Calculations on Ca3In2Ge4 (C2/m, No. 12) with r²SCAN yield a shear modulus μ of 24.4 GPa, a Young modulus of 63.1 GPa, a Poisson ratio of 0.29, a ρ_calc of 4.85 g/cm3, a bulk modulus B of 49.8 GPa and a universal anisotropic index of 1.4.
With r2SCAN+rVV10, we obtain for CsYZnTe2Se (Cmcm) a m*_DOS (electrons) of 0.64 m0, a conduction band effective density of states Nc at 300 K of 1.3e+19 per cm³, an energy separation between the two lowest conduction bands of 0.32 eV, an effective hole mass of 0.50 m0, a hole DOS mass mdh of 1.1 m0 and an effective DOS Nv (T = 300 K) of 3e+19 per cm³.
Calculations on Y12Ga9Ge11 (Amm2, No. 38) with r²SCAN yield an average atomic basin volume of yttrium from Bader analysis of 16.3 Å^3, an average atomic basin volume of gallium from Bader analysis of 21.8 Å^3 and an average atomic basin volume of germanium from Bader analysis of 25.0 Å^3.
With r²SCAN, we obtain for inverse spinel Mg2SnO4 (Imma) a bulk modulus K of 147 GPa.
Calculations on Y2Ru4IrB4 (Fmmm, No. 69) with r²SCAN yield an unscreened free-electron (Drude) plasma energy of 3.27 eV, a lowest principal unscreened plasma frequency of 2.62 eV, an energy of the lowest-lying plasmon of 20.51 eV, an opaque-surface solar absorptance α_sol of 45 %, a visible light transmission (VLT) through a 10 nm film of 33 % and a width of the hyperbolic frequency range of 0.00 eV.
With r²SCAN, we obtain for Ca5Pd4Pt (P4/mmm, No. 123) a per-atom electron population of the occupied Pd(4d) states of 9.7, a palladium 4d band centre (filled states only, Fermi level at zero) of -2.64 eV, a per-atom electron population of the occupied Pt(5d) states of 9.5 and a platinum 5d band centre (filled states only, Fermi level at zero) of -2.66 eV.
With r2SCAN+U+rVV10, we obtain for FeTeBr7 (P1, No. 1) a shear modulus μ of 6.9 GPa, a Young modulus of 17.3 GPa, a Poisson ratio of 0.26, a ρ_calc of 4.16 g/cm3, a bulk modulus B of 12.1 GPa and a universal anisotropic index of 0.08.
With r2SCAN+rVV10, we obtain for CH5BN2S (Pnma, No. 62) a formation enthalpy of -0.3 eV/atom.